Computed values

MoSiC2 (space group #115), 5 GPa by r2SCAN -> V/N 11.5 Å^3/atom